hexagonal CaNi₃Cu₂ [P6/mmm], Co(Ni) center, 1 in 18 by r2SCAN meta-GGA => a 4.917 Å, cell parameter along the c axis 3.959 Å, doped-site bond distance d_avg, averaged over the 8 nearest neighbours 2.449 Å, relative change in volume per atom 0.529 %
monoclinic ScVP₂O₈ [C2/m], v(O)× center (site 2 of 3), 36-atom cell by DFT (PBEsol) => cell spin magnetic moment 6 Bohr magnetons, highest spin magnetic moment among all atomic sites 1.567 Bohr magnetons
CsCl-type VRu, (110) facet, 6.3 Å film by HSE12s (remark: doubtful) => work function φ 4.75 eV
orthorhombic Ni₂SnAs [Pmmn], (001) facet, 6.5 Å film by r²SCAN+rVV10 => specific surface energy 1.29 J/m²
La6Sn3O2 [I4/mmm] by SevenNet-0 (machine-learned potential) (remark: without LO-TO splitting) => ω_max(Γ) 216 cm^-1
tetragonal CaB₂C₂ [I4/mcm], (100) facet, 5.3 Å film by GAM => theoretical Eg (direct) 1.986 eV
tetragonal IrCo [I4₁/amd], (001) facet, 9.3 Å film by HISS (remark: doubtful: it includes the strain energy of another functional's geometry) => specific surface energy 2.66 J/m²
monoclinic Sn₃SiGe₄ [Cm], V(Ge)× center (site 8 of 8), 48-atom cell by HISS (remark: doubtful: a label or description may not fit the structure that was computed) => density of states N(E) averaged over approximately EF ± 0.4 eV 0.109 states/eV per atom
tetragonal Zr₃Co₂Au [P4/mmm], Zr(Co)× center, 24-atom cell, from the pure elements by PET-OMat-S (machine-learned potential) => ΔEf 1.69 eV
tetragonal MoPt₃ [I4/mmm], (100) facet, 7.7 Å film by DFT (PBEsol) => work function φ 5.38 eV
rhombohedral Rh₄NiSi₂ [R3̄m], (0001) facet, 13.1 Å film by HSE06 hybrid DFT (remark: doubtful) => work function φ 4.45 eV
triclinic HfSnPt₂S₈ [P1], S(Pt)× center (site 2 of 2), 24-atom cell by LC-ωPBE => theoretical widest DOS gap near the Fermi level EF 5.943 eV, theoretical energy of the lowest unoccupied state relative to the highest occupied state 5.943 eV